Computed values

compound, symmetry, case, method, remark, result
ordered Ga0.5Al0.5F3, No. 148, T = 300 K, r2SCAN, -, cutoff frequency for 50% of the phonon heat transport 95 cm^-1; cutoff frequency for 90% of the phonon heat transport 256 cm^-1
ferroelectric Sn2P2S6, -, mobile electrons, r2SCAN + SOC, -, "S (900 K, doping 1e+18 cm⁻³) -666 μV/K; S (900 K, doping 1e+19 cm⁻³) -468 μV/K; S (900 K, doping 1e+20 cm⁻³) -272 μV/K; S (900 K, doping 1e+21 cm⁻³) -96 μV/K"
Zr2Pt2AlBi, No. 122, T = 300 K, r2SCAN, -, κL 9.9 W/mK; isotope-pure lattice thermal conductivity (LTC) 9.9 W/mK; lattice thermal conductivity at a grain size of 100 nm 4.4 W/mK; lattice thermal diffusivity αL 5.4 mm²/s; constant-volume heat capacity 1.82 MJ/(m³ K); specific-heat-weighted anharmonic phonon linewidth in percent of frequency 0.63
AuRhS2, No. 166, -, r2SCAN + SOC, "The undoped crystal's own electrons and holes change the coefficient by 10 μV/K or more up to 10¹⁸ per cm³ at 600 K and up to 10¹⁹ at 900 K, and the second set's often at heavier doping and lower temperature too. Those values, of which some even have their sign reversed, hang on the gap, and on giving electrons and holes the same relaxation time. r2SCAN usually makes a gap too narrow. HSE06 gives these bands a gap of 1.53 eV", intrinsic conductivity per unit relaxation time (σ/τ) at T = 600 K 0.0051 ×10¹⁸ per Ω m s; intrinsic conductivity per unit relaxation time (σ/τ) at T = 900 K 0.15 ×10¹⁸ per Ω m s
CuGaGeTe4, No. 82, -, r2SCAN and r2SCAN+rVV10, -, largest electro-optic tensor element rij 9.85 pm/V; maximum n³r 461 pm/V; maximum electro-optic figure of merit n³r/ε (ε along the field) 30.9 pm/V
MgHfIrAl, No. 216, -, r2SCAN, signs depend on the cell's orientation, r41^ion -0.64 pm/V
Te2SO7, No. 31, -, r2SCAN and r2SCAN+rVV10, -, na 2.061; refractive index for light polarized along the b axis 1.987; refractive index for polarisation parallel to the c-axis 2.027
Pd4Se, P-421c, "Pd 3d core level, reference: palladium, in space group 225", r2SCAN, -, core-electron binding energy (CEBE) measured from the Fermi level 335.56 eV; core-level binding energy shift 0.48 eV; initial-state BE shift -0.05 eV; final-state contribution to the core-level shift 0.53 eV
Mg2MnNb2O8, C2/c, -, r2SCAN+U, -, vibrational Helmholtz energy A_vib at 50 K 70 meV/atom; vibrational Helmholtz energy A_vib at 100 K 69 meV/atom; vibrational Helmholtz energy A_vib at 200 K 62 meV/atom; vibrational Helmholtz energy A_vib at 298 K 47 meV/atom; vibrational Helmholtz energy A_vib at 600 K -33 meV/atom; vibrational Helmholtz energy A_vib at 1000 K -194 meV/atom
CaLu2O4, No. 227, hole carriers, r2SCAN + SOC, "The holes are so heavy that they may hop rather than move in bands, which the calculation assumes", "S (300 K, doping 1e+18 cm⁻³) 715 μV/K; S (300 K, doping 1e+19 cm⁻³) 517 μV/K; S (300 K, doping 1e+20 cm⁻³) 327 μV/K; S (300 K, doping 1e+21 cm⁻³) 170 μV/K"
Y2IrO6, No. 136, -, r2SCAN, -, theoretical Eg (direct) 0.65 eV; theoretical electronic band gap Eg with SOC included 0.49 eV
LiGe2N3, Cmc21, electrons, HSE06 + SOC, -, maximum PF/τ at 300 K 2.3 ×10¹⁰ W/(m K² s); maximum PF/τ at 600 K 6.4 ×10¹⁰ W/(m K² s); maximum PF/τ at 900 K 11 ×10¹⁰ W/(m K² s)